Simulation summary

crystal & case & theory & remark & result \\
\hline
amorphous In-Ga-Zn oxide (In:Ga:Zn = 5:1:6) & O atom (bonded to 3 In and 1 Ga; 3.50 Å from the defect) at interstitial H (charge -1; as a hydroxyl; nearest metals Zn at 2.6 Å, In at 2.7 Å, Ga at 2.8 Å, In at 2.9 Å and In at 2.9 Å) & r2SCAN & not checked against measurements; a learned potential made the glass; it may ionize in a larger cell; metals trap two of the electrons, and in HSE06 such forms are almost never as stable as charge +1; without the cell's charged background, about 0.2 eV higher per unit of positive charge; with the core hole its sign may differ & initial-state O 1s binding-energy shift (relative to its element's mean in the defect-free film) 0.52 eV; initial-state O 1s binding-energy shift (relative to the same atom without the defect) 0.00 eV \\
amorphous GaZnO_x (Ga/Zn = 2/1) & O atom (bonded to 3 Ga; 2.77 Å from the defect) at an O vacancy holding one H (charge -1; as H on metal; the missing O was bonded to 3 Ga; nearest metals Ga at 1.5 Å, Ga at 1.7 Å, Ga at 2.1 Å, Zn at 3.6 Å and Ga at 3.6 Å) & r2SCAN & not checked against measurements; a learned potential made the glass; metals trap two of the electrons; without the cell's charged background, about 0.2 eV higher per unit of positive charge; with the core hole its sign may differ & initial-state O 1s binding-energy shift (relative to its element's mean in the defect-free film) 0.31 eV; initial-state O 1s binding-energy shift (relative to the same atom without the defect) -0.23 eV \\
amorphous GaZnO_x (Ga/Zn = 5/1) & O atom (bonded to 3 Ga; 3.74 Å from the defect) at an O vacancy holding two H (charge 0; as two H on metals; the missing O was bonded to 3 Ga; nearest metals Ga at 1.7 Å, Ga at 1.9 Å, Ga at 2.3 Å, Ga at 3.3 Å and Ga at 3.4 Å) & r2SCAN & not checked against measurements; a learned potential made the glass; with the core hole its sign may differ & initial-state O 1s binding-energy shift (relative to its element's mean in the defect-free film) 0.24 eV; initial-state O 1s binding-energy shift (relative to the same atom without the defect) -0.04 eV \\
non-crystalline In–Ga–Zn oxide with [In]:[Ga]:[Zn] = 1:3:2 & O atom (neighbours Ga at 1.84 Å (which has 4 O), Ga at 1.86 Å (4 O), In at 2.24 Å (5 O); 2.74 Å from the defect) at an O vacancy holding one H (charge +1; as H on metal; the missing O was bonded to 2 In and 1 Ga; nearest metals In at 1.9 Å, In at 2.1 Å, Ga at 2.8 Å, Zn at 3.3 Å and Ga at 3.4 Å) & r2SCAN & not checked against measurements; a learned potential made the glass; without the cell's charged background, about 0.2 eV higher per unit of positive charge; with the core hole its sign may differ & initial-state O 1s binding-energy shift (relative to its element's mean in the defect-free film) 0.43 eV; initial-state O 1s binding-energy shift (relative to the same atom without the defect) 0.43 eV \\
non-crystalline In–Ga–Zn oxide with [In]:[Ga]:[Zn] = 3:1:1 & O atom (bonded to 1 In and 2 Ga; 3.78 Å from the defect) at interstitial H (charge -1; as a hydroxyl; nearest metals Ga at 2.4 Å, In at 2.5 Å, In at 2.6 Å, Ga at 2.9 Å and In at 3.1 Å) & r2SCAN & not checked against measurements; a learned potential made the glass; it may ionize in a larger cell; metals trap two of the electrons, and in HSE06 such forms are almost never as stable as charge +1; includes a lasting rearrangement of the glass; without the cell's charged background, about 0.2 eV higher per unit of positive charge; with the core hole its sign may differ & initial-state O 1s binding-energy shift (relative to its element's mean in the defect-free film) 0.31 eV; initial-state O 1s binding-energy shift (relative to the same atom without the defect) 0.11 eV \\
amorphous GaZnO_x (Ga/Zn = 1/1) & O atom (bonded to 1 Ga and 3 Zn; 3.62 Å from the defect) at an O vacancy (charge 0; the missing O was bonded to 2 Ga and 1 Zn; nearest metals Ga at 1.2 Å, Ga at 1.7 Å, Zn at 2.7 Å, Ga at 3.1 Å and Zn at 3.3 Å) & r2SCAN & not checked against measurements; a learned potential made the glass; with the core hole its sign may differ & initial-state O 1s binding-energy shift (relative to its element's mean in the defect-free film) 0.28 eV; initial-state O 1s binding-energy shift (relative to the same atom without the defect) -0.18 eV \\
amorphous In-Ga-Zn oxide (In:Ga:Zn = 2:1:2) & O atom (neighbours Zn at 1.96 Å (which has 4 O), Ga at 2.04 Å (5 O), In at 2.11 Å (6 O), Zn at 2.24 Å (5 O); 3.94 Å from the defect) at an O vacancy holding two H (charge 0; as two H on metals; the missing O was bonded to 2 In and 1 Zn; nearest metals Zn at 2.0 Å, In at 2.1 Å, Zn at 2.9 Å, In at 3.1 Å and Zn at 3.4 Å) & r2SCAN & not checked against measurements; a learned potential made the glass; includes a lasting rearrangement of the glass; with the core hole its sign may differ & initial-state O 1s binding-energy shift (relative to its element's mean in the defect-free film) -0.24 eV; initial-state O 1s binding-energy shift (relative to the same atom without the defect) 0.53 eV \\
non-crystalline In–Ga–Zn oxide with [In]:[Ga]:[Zn] = 4:1:1 & O atom (bonded to 2 In and 2 Zn; 3.73 Å from the defect) at an O vacancy holding two H (charge +2; as one H on metal and a hydroxyl; the missing O was bonded to 4 In; nearest metals In at 2.1 Å, In at 2.3 Å, In at 2.5 Å, In at 2.6 Å and Ga at 3.3 Å) & r2SCAN & not checked against measurements; a learned potential made the glass; without the cell's charged background, about 0.2 eV higher per unit of positive charge; with the core hole its sign may differ & initial-state O 1s binding-energy shift (relative to its element's mean in the defect-free film) -0.50 eV; initial-state O 1s binding-energy shift (relative to the same atom without the defect) 0.07 eV \\
amorphous InZnO_x (In/Zn = 2/1) & O atom (bonded to 4 In; 3.55 Å from the defect) at an O vacancy holding two H (charge 0; as two H on metals; the missing O was bonded to 2 In and 2 Zn; nearest metals Zn at 2.1 Å, In at 2.3 Å, In at 2.5 Å, In at 3.0 Å and Zn at 3.3 Å) & r2SCAN & not checked against measurements; a learned potential made the glass; includes a lasting rearrangement of the glass; with the core hole its sign may differ & initial-state O 1s binding-energy shift (relative to its element's mean in the defect-free film) -0.48 eV; initial-state O 1s binding-energy shift (relative to the same atom without the defect) -0.25 eV \\
non-crystalline In–Ga–Zn oxide with [In]:[Ga]:[Zn] = 2:1:3 & O atom (bonded to 1 In and 3 Zn; 3.69 Å from the defect) at interstitial H (charge -1; as a hydroxyl; nearest metals Zn at 2.5 Å, Zn at 2.6 Å, In at 2.8 Å, Ga at 3.0 Å and In at 3.2 Å) & r2SCAN & not checked against measurements; a learned potential made the glass; it may ionize in a larger cell; metals trap two of the electrons, and in HSE06 such forms are almost never as stable as charge +1; includes a lasting rearrangement of the glass; without the cell's charged background, about 0.2 eV higher per unit of positive charge; with the core hole its sign may differ & initial-state O 1s binding-energy shift (relative to its element's mean in the defect-free film) -0.07 eV; initial-state O 1s binding-energy shift (relative to the same atom without the defect) -0.22 eV \\
amorphous In-Ga-Zn oxide (In:Ga:Zn = 3:2:1) & O atom (bonded to 2 In, 1 Ga and 1 Zn; to 1 In, 2 Ga and 1 Zn without the defect; 2.05 Å from the defect) at an O vacancy with one H 6.8 Å away (charge +1; as H on metal; the missing O was bonded to 2 In, 1 Ga and 1 Zn; the metals nearest to the vacant site are Zn at 1.9 Å, In at 1.9 Å, Ga at 2.3 Å, In at 2.5 Å and In at 3.4 Å) & r2SCAN & not checked against measurements; a learned potential made the glass; includes a lasting rearrangement of the glass; without the cell's charged background, about 0.2 eV higher per unit of positive charge; with the core hole its sign may differ & initial-state O 1s binding-energy shift (relative to its element's mean in the defect-free film) -0.19 eV; initial-state O 1s binding-energy shift (relative to the same atom without the defect) -0.17 eV \\
amorphous In-Ga oxide (In:Ga = 2:1) & O atom (bonded to 2 In and 1 Ga; 3.46 Å from the defect) at interstitial H (charge -1; as a hydroxyl; nearest metals Ga at 2.5 Å, In at 2.5 Å, In at 2.9 Å, In at 2.9 Å and Ga at 2.9 Å) & r2SCAN & not checked against measurements; a learned potential made the glass; metals trap two of the electrons, and in HSE06 such forms are almost never as stable as charge +1; includes a lasting rearrangement of the glass; without the cell's charged background, about 0.2 eV higher per unit of positive charge; with the core hole its sign may differ & initial-state O 1s binding-energy shift (relative to its element's mean in the defect-free film) 0.12 eV; initial-state O 1s binding-energy shift (relative to the same atom without the defect) 0.07 eV \\
glassy Ga₂O₃ & interstitial H (charge -1) & r2SCAN & not checked against measurements; a learned potential made the glass; without the cell's charged background, about 0.2 eV higher per unit of positive charge; with the core hole its sign may differ; some sites aren't minima in HSE06; some sites include a lasting rearrangement of the glass; most sites probably have a lower form & initial-state O 1s binding-energy shift (averaged over the O within 4 Å of the defect, relative to the same atoms without it, mean over 33 sites) -0.16 eV; initial-state O 1s binding-energy shift (averaged over the O within 4 Å of the defect, relative to the same atoms without it, lowest of 33 sites) -0.49 eV; initial-state O 1s binding-energy shift (averaged over the O within 4 Å of the defect, relative to the same atoms without it, highest of 33 sites) 0.13 eV \\
non-crystalline In–Ga–Zn oxide with [In]:[Ga]:[Zn] = 1:2:1 & O atom (bonded to 1 In, 1 Ga and 1 Zn; 3.61 Å from the defect) at interstitial H (charge -1; as a hydroxyl; nearest metals Ga at 2.2 Å, Zn at 2.4 Å, Zn at 2.5 Å, Ga at 2.5 Å and Zn at 2.6 Å) & r2SCAN & not checked against measurements; a learned potential made the glass; metals trap two of the electrons, and in HSE06 such forms are almost never as stable as charge +1; includes a lasting rearrangement of the glass; without the cell's charged background, about 0.2 eV higher per unit of positive charge; with the core hole its sign may differ & initial-state O 1s binding-energy shift (relative to its element's mean in the defect-free film) -0.43 eV; initial-state O 1s binding-energy shift (relative to the same atom without the defect) -0.10 eV \\
amorphous InGaO_x (In/Ga = 1/1) & O atom (bonded to 2 In and 1 Ga; 3.78 Å from the defect) at interstitial H (charge -1; as a hydroxyl; nearest metals Ga at 2.3 Å, Ga at 2.6 Å, In at 2.6 Å, Ga at 2.6 Å and In at 2.7 Å) & r2SCAN & not checked against measurements; a learned potential made the glass; metals trap two of the electrons, and in HSE06 such forms are almost never as stable as charge +1; includes a lasting rearrangement of the glass; without the cell's charged background, about 0.2 eV higher per unit of positive charge; with the core hole its sign may differ & initial-state O 1s binding-energy shift (relative to its element's mean in the defect-free film) 0.00 eV; initial-state O 1s binding-energy shift (relative to the same atom without the defect) -0.06 eV \\
amorphous GaZnO_x (Ga/Zn = 1/2) & O atom (bonded to 1 Ga and 3 Zn; 2.95 Å from the defect) at an O vacancy holding one H (charge +1; as H on metal; the missing O was bonded to 1 Ga and 2 Zn; nearest metals Ga at 1.7 Å, Zn at 1.9 Å, Zn at 3.3 Å, Zn at 3.3 Å and Ga at 3.3 Å) & r2SCAN & not checked against measurements; a learned potential made the glass; without the cell's charged background, about 0.2 eV higher per unit of positive charge; with the core hole its sign may differ & initial-state O 1s binding-energy shift (relative to its element's mean in the defect-free film) 0.55 eV; initial-state O 1s binding-energy shift (relative to the same atom without the defect) 0.15 eV \\
non-crystalline In–Ga–Zn oxide with [In]:[Ga]:[Zn] = 2:3:1 & O atom (bonded to 2 In and 1 Ga; 2.85 Å from the defect) at an O vacancy (charge +2; the missing O was bonded to 2 In, 1 Ga and 1 Zn; nearest metals In at 2.3 Å, Zn at 2.3 Å, In at 2.9 Å, Ga at 2.9 Å and Ga at 3.4 Å) & r2SCAN & not checked against measurements; a learned potential made the glass; without the cell's charged background, about 0.2 eV higher per unit of positive charge; with the core hole its sign may differ & initial-state O 1s binding-energy shift (relative to its element's mean in the defect-free film) -0.06 eV; initial-state O 1s binding-energy shift (relative to the same atom without the defect) 0.08 eV \\
amorphous In-Ga-Zn oxide (In:Ga:Zn = 1:4:1) & O atom (bonded to 1 In, 1 Ga and 1 Zn; 2.89 Å from the defect) at an O vacancy (charge 0; the missing O was bonded to 2 Ga and 1 Zn; nearest metals Zn at 1.3 Å, Ga at 1.5 Å, Ga at 2.9 Å, Ga at 3.2 Å and Ga at 3.3 Å) & r2SCAN & not checked against measurements; a learned potential made the glass; with the core hole its sign may differ & initial-state O 1s binding-energy shift (relative to its element's mean in the defect-free film) -0.07 eV; initial-state O 1s binding-energy shift (relative to the same atom without the defect) 0.01 eV \\
amorphous InZnO_x (In/Zn = 1/1) & O atom (neighbours Zn at 1.97 Å (which has 4 O), In at 2.11 Å (5 O), In at 2.18 Å (6 O), In at 2.61 Å (4 O); 2.88 Å from the defect) at an O vacancy with one H 2.0 Å away (charge -1; as H on metal; the missing O was bonded to 1 In and 3 Zn; the metals nearest to the vacant site are In at 1.6 Å, Zn at 1.9 Å, Zn at 2.1 Å, Zn at 2.6 Å and Zn at 3.3 Å) & r2SCAN & not checked against measurements; a learned potential made the glass; it may ionize in a larger cell; metals trap two of the electrons, and in HSE06 such forms are almost never as stable as charge +1; without the cell's charged background, about 0.2 eV higher per unit of positive charge; with the core hole its sign may differ & initial-state O 1s binding-energy shift (relative to its element's mean in the defect-free film) -0.01 eV; initial-state O 1s binding-energy shift (relative to the same atom without the defect) -0.46 eV \\
amorphous In-Zn oxide (In:Zn = 1:3) & O atom (bonded to 2 In and 2 Zn; 3.14 Å from the defect) at an O vacancy holding one H (charge +1; as H on metal; the missing O was bonded to 3 In and 1 Zn; nearest metals In at 2.0 Å, In at 2.3 Å, Zn at 2.6 Å, In at 2.7 Å and In at 3.6 Å) & r2SCAN & not checked against measurements; a learned potential made the glass; without the cell's charged background, about 0.2 eV higher per unit of positive charge; with the core hole its sign may differ & initial-state O 1s binding-energy shift (relative to its element's mean in the defect-free film) 0.01 eV; initial-state O 1s binding-energy shift (relative to the same atom without the defect) 0.05 eV \\
amorphous InGaZnO4 of low density (4.75 g/cm³) & O atom (bonded to 1 In, 2 Ga and 1 Zn; 2.88 Å from the defect) at an O vacancy with one H 4.1 Å away (charge +1; as H on metal; the missing O was bonded to 2 Ga and 1 Zn; the metals nearest to the vacant site are Zn at 2.0 Å, Ga at 2.5 Å, Ga at 3.3 Å, In at 3.6 Å and In at 3.7 Å) & r2SCAN & not checked against measurements; a learned potential made the glass; includes a lasting rearrangement of the glass; without the cell's charged background, about 0.2 eV higher per unit of positive charge; with the core hole its sign may differ & initial-state O 1s binding-energy shift (relative to its element's mean in the defect-free film) 0.32 eV; initial-state O 1s binding-energy shift (relative to the same atom without the defect) -0.33 eV \\
non-crystalline In–Ga–Zn oxide with [In]:[Ga]:[Zn] = 1:1:2 & O atom (bonded to 1 Ga and 2 Zn; 2.91 Å from the defect) at two interstitial H from a split H2 (charge 0; as one H on metal and a hydroxyl; the metals nearest to either H are Zn at 1.6 Å, Zn at 2.5 Å, In at 2.6 Å, In at 2.6 Å and In at 2.8 Å) & r2SCAN & not checked against measurements; a learned potential made the glass; with the core hole its sign may differ & initial-state O 1s binding-energy shift (relative to its element's mean in the defect-free film) -0.32 eV; initial-state O 1s binding-energy shift (relative to the same atom without the defect) -0.50 eV \\
non-crystalline In–Ga–Zn oxide with [In]:[Ga]:[Zn] = 1:3:6 & O atom (bonded to 1 In, 1 Ga and 1 Zn; 3.98 Å from the defect) at an O vacancy with one H 2.9 Å away (charge -1; as H on metal; the missing O was bonded to 1 Ga and 2 Zn; the metals nearest to the vacant site are Ga at 1.5 Å, Zn at 1.7 Å, Zn at 1.8 Å, Zn at 2.7 Å and Ga at 3.3 Å) & r2SCAN & not checked against measurements; a learned potential made the glass; metals trap two of the electrons, and in HSE06 such forms are almost never as stable as charge +1; without the cell's charged background, about 0.2 eV higher per unit of positive charge; with the core hole its sign may differ & initial-state O 1s binding-energy shift (relative to its element's mean in the defect-free film) -0.41 eV; initial-state O 1s binding-energy shift (relative to the same atom without the defect) -0.07 eV \\
amorphous InZnO_x (In/Zn = 5/1) & O atom (of a hydroxyl; neighbours In at 2.24 Å (which has 6 O), In at 2.30 Å (6 O), In at 2.32 Å (5 O); H at 0.973 Å; 0.97 Å from the defect) at interstitial H (charge -1; as a hydroxyl; nearest metals In at 2.6 Å, In at 3.0 Å, In at 3.0 Å, In at 3.3 Å and In at 3.3 Å) & r2SCAN & not checked against measurements; a learned potential made the glass; the structure isn't a minimum in HSE06; it may ionize in a larger cell; metals trap two of the electrons, and in HSE06 such forms are almost never as stable as charge +1; includes a lasting rearrangement of the glass; without the cell's charged background, about 0.2 eV higher per unit of positive charge; with the core hole its sign may differ & initial-state O 1s binding-energy shift (relative to its element's mean in the defect-free film) 1.14 eV; initial-state O 1s binding-energy shift (relative to the same atom without the defect) 0.98 eV \\
amorphous In-Ga oxide (In:Ga = 1:5) & O atom (bonded to 3 Ga; 3.03 Å from the defect) at an O vacancy holding one H (charge +1; as H on metal; the missing O was bonded to 1 In and 2 Ga; nearest metals Ga at 1.9 Å, Ga at 2.1 Å, In at 2.2 Å, Ga at 3.6 Å and Ga at 3.6 Å) & r2SCAN & not checked against measurements; a learned potential made the glass; without the cell's charged background, about 0.2 eV higher per unit of positive charge; with the core hole its sign may differ & initial-state O 1s binding-energy shift (relative to its element's mean in the defect-free film) -0.33 eV; initial-state O 1s binding-energy shift (relative to the same atom without the defect) 0.02 eV \\
amorphous InGaO_x (In/Ga = 1/2) & O atom (bonded to 1 In and 2 Ga; 2.53 Å from the defect) at an O vacancy holding one H (charge +1; as H on metal; the missing O was bonded to 3 Ga; nearest metals Ga at 1.6 Å, Ga at 2.8 Å, Ga at 2.9 Å, In at 3.1 Å and Ga at 3.5 Å) & r2SCAN & not checked against measurements; a learned potential made the glass; without the cell's charged background, about 0.2 eV higher per unit of positive charge; with the core hole its sign may differ & initial-state O 1s binding-energy shift (relative to its element's mean in the defect-free film) 0.31 eV; initial-state O 1s binding-energy shift (relative to the same atom without the defect) 0.03 eV \\
amorphous InGaO_x (In/Ga = 3/1) & O atom (bonded to 3 In and 1 Ga; 3.19 Å from the defect) at an O vacancy (charge 0; the missing O was bonded to 4 In; nearest metals In at 1.8 Å, In at 2.0 Å, In at 2.4 Å, In at 2.6 Å and In at 3.3 Å) & r2SCAN & not checked against measurements; a learned potential made the glass; it may ionize in a larger cell; with the core hole its sign may differ & initial-state O 1s binding-energy shift (relative to its element's mean in the defect-free film) 0.07 eV; initial-state O 1s binding-energy shift (relative to the same atom without the defect) 0.04 eV \\
amorphous InZnO_x (In/Zn = 1/2) & O atom (bonded to 3 In and 1 Zn; 3.52 Å from the defect) at interstitial H (charge +1; as a hydroxyl; nearest metals Zn at 2.3 Å, In at 2.5 Å, In at 2.6 Å, In at 2.8 Å and In at 2.9 Å) & r2SCAN & not checked against measurements; a learned potential made the glass; without the cell's charged background, about 0.2 eV higher per unit of positive charge; with the core hole its sign may differ & initial-state O 1s binding-energy shift (relative to its element's mean in the defect-free film) 0.12 eV; initial-state O 1s binding-energy shift (relative to the same atom without the defect) 0.22 eV \\